ωB97M-V/SMD//B3LYP-D4 run on the intermediate in the aqueous cleavage of the Si-O bond of SiF-O at a corner of the cube Si8O12, whose other corners bear H (a cluster model of SiO2) by acid hydrolysis with H3O⁺, 3 further explicit waters, etchant at 1 mol/L, associative path; at this point: adduct finished: Si-O Wiberg bond order (bond to the leaving group) = 0.57, intrinsic atomic orbital partial charge on the central silicon atom = 1.95 e, leaving O atom charge (IAO) = -0.99 e
HSE06 on r2SCAN geometries run on amorphous InGaZnO_x (In/Ga/Zn molar ratio 2/1/3), O atom (bonded to 1 In and 3 Zn at 1.95 to 2.24 Å), melt-quench model no. 7, without defects (remark: such values missed their lab check; a learned potential made the glass) finished: ¹⁷O quadrupole coupling constant (C_Q) = -2.08 MHz